DFT results

Q: What does DFT-r2SCAN give for Ba2Zn2Sn (Cmmm)?
A: The absorption of a small sphere in water (400 to 700 nm) is 23 μm²/μm³ and the absorption of a small sphere in water (700 to 1350 nm) is 8.7 μm²/μm³.

Q: What does DFT-r2SCAN give for NbVNiRh (Pmmm)?
A: The theoretical band gap is 0.00 eV.

Q: What does DFT-HSE06 give for NaAg2PuBr6 (R-3)?
A: The theoretical least direct gap is 3.28 eV.

Q: What does r2SCAN+rVV10 shifted to the HSE06 gap give for C8H13CuN5O7 (P-1)?
A: The refractive index at 589 nm (nearly perpendicular to the bc plane) is 1.49, the refractive index at 589 nm (at 3° from b) is 1.80 and the refractive index at 589 nm (at 5° from c) is 1.84.

Task: estimate the DFT-r2SCAN result for Pb2Nb2O3(SeO3)4 (C2/c).
Answer: nearest neighbours (Se–O) 1.67 Å, nearest neighbours (Nb–O) 1.80 Å and nearest neighbours (Pb–O) 2.40 Å

Q: What does r2SCAN+rVV10 give for Na2CdSnBr6 (R3)?
A: The hole mass (in the ab plane) is 2.2 m_e and the hole mass (along c) is 1.4 m_e.

Task: estimate the r2SCAN+U result for Li3NiAl2O6 (P-1).
Answer: electron mass (at 4° from [1−10]) 2.8 m_e, electron mass (at 30° from [110]) 18 m_e and electron mass (at 15° from the normal to the ab plane) 40 m_e

Q: What does DFT-r2SCAN give for Y8IrZn2 (C2/m)?
A: The states at the Fermi level per eV per atom of its element (Y 4d) is 0.60, the states at the Fermi level per eV per atom of its element (Ir 5d) is 0.20 and the states at the Fermi level per eV per atom of its element (Zn 3d) is 0.012.

Q: What does DFT-r2SCAN give for Cr2RhIr (Cmmm)?
A: The volume is 13.6 Å³/atom.

Q: What does DFT-r2SCAN give for NbNiRuRh (Pmmm)?
A: The reflectance (450 nm) is 64 %, the reflectance (550 nm) is 66 %, the reflectance (633 nm) is 67 % and the reflectance (650 nm) is 66 %.

Task: estimate the DFT-r2SCAN result for AuGa (Pnma) (remark: metallic, and in good metals electrons carry most of the heat).
Answer: bulk over shear modulus 3.64, longitudinal sound speed 3.32 km/s, transverse sound speed 1.49 km/s, mean sound speed 1.68 km/s, Debye temperature 191 K and minimum lattice thermal conductivity 0.51 W/(m K)

Q: What does DFT-r2SCAN give for Ti3NbMn2 (P4/mmm)?
A: The field gradient Vzz (Nb) is -2.13 ×10²¹ V/m², the field gradient's asymmetry (Nb) is 0.00, the quadrupole coupling size (Nb) is 16.4 MHz, the highest NQR line (Nb) is 2.74 MHz, the field gradient Vzz (Mn) is 1.25 ×10²¹ V/m² and the field gradient's asymmetry (Mn) is 0.00.

Task: estimate the r2SCAN+rVV10 result for KAlGeSe3 (P21/m).
Answer: electrons per atom (filled shells, K 3p) 6.0, band centre from the valence band top (filled shells, K 3p) -14.61 eV, electrons per atom (filled shells, Al 3p) 1.7, electrons per atom (filled shells, Ge 4s) 1.6, band centre from the valence band top (filled shells, Ge 4s) -7.78 eV and electrons per atom (filled shells, Ge 4p) 2.3

Task: estimate the DFT-r2SCAN result for Hf4AlC2Bi (P-6m2).
Answer: permittivity at 633 nm (ε1) 0.45 and permittivity at 633 nm (ε2) 15

Task: estimate the DFT-r2SCAN result for Hf2AsPS2 (Imm2).
Answer: permittivity at 633 nm (ε1) 16 and permittivity at 633 nm (ε2) 6.7

Q: What does DFT-r2SCAN give for LaMnOSe2 (C2/m)?
A: The states at the Fermi level is 0.26 per eV per atom.